monoclinic SrCePuN₃ (P2₁/m, #11) by DFT-r2SCAN => m(Ce) 0.26 μ_B, m(Pu) 4.02 μ_B